Calculated properties

Formula  Symmetry  Theory  Result
tetragonal Al5ZnTi4  No. 83  r²SCAN  occupation n_3d per Ti atom 3.0; Ti 3d-band center vs. E_F (occupied states) -1.43 eV; occupation n_3d per Zn atom 9.9; Zn 3d-band center vs. E_F (occupied states) -7.55 eV; occupation n_3p per Al atom 2.5; Al 3p-band center vs. E_F (occupied states) -3.15 eV
antiperovskite InLa3O  -  r2SCAN+rVV10  occupation n_5d per La atom 2.0; La 5d-band center vs. E_F (occupied states) -1.86 eV; occupation n_4f per La atom 0.1; La 4f-band center vs. E_F (occupied states) -2.29 eV; occupation n_5s per In atom 1.2; In 5s-band center vs. E_F (occupied states) -5.41 eV
tetragonal GaNb2Sb3  No. 115  r²SCAN  occupation n_4d per Nb atom 4.5; Nb 4d-band center vs. E_F (occupied states) -2.49 eV; occupation n_4s per Ga atom 1.1; Ga 4s-band center vs. E_F (occupied states) -7.18 eV; occupation n_4p per Ga atom 2.2; occupation n_5s per Sb atom 1.5
tetragonal Zn2AgPt  No. 123  r²SCAN  occupation n_5d per Pt atom 9.3; Pt 5d-band center vs. E_F (occupied states) -3.79 eV; occupation n_4d per Ag atom 9.9; Ag 4d-band center vs. E_F (occupied states) -5.52 eV; occupation n_3d per Zn atom 10; Zn 3d-band center vs. E_F (occupied states) -7.82 eV
trigonal PtTlKF6  No. 163  r²SCAN  occupation n_3p per K atom 6.0; centre of gravity of the occupied K 3p states with respect to the top of the valence band -11.35 eV; occupation n_6s per Tl atom 1.9; centre of gravity of the occupied Tl 6s states with respect to the top of the valence band -2.30 eV; occupation n_6p per Tl atom 0.3; centre of gravity of the occupied Tl 6p states with respect to the top of the valence band -3.81 eV
orthorhombic Sc3Te4  No. 55  r2SCAN+rVV10  occupation n_3d per Sc atom 1.8; Sc 3d-band center vs. E_F (occupied states) -2.93 eV; occupation n_5s per Te atom 1.8; Te 5s-band center vs. E_F (occupied states) -11.81 eV; occupation n_5p per Te atom 4.6; Te 5p-band center vs. E_F (occupied states) -3.42 eV
orthorhombic AlAuLa  No. 44  r²SCAN  occupation n_3p per Al atom 2.3; Al 3p-band center vs. E_F (occupied states) -2.18 eV
InHf4N3  P63/mmc  r²SCAN  occupation n_2p per N atom 4.1; N 2p-band center vs. E_F (occupied states) -6.06 eV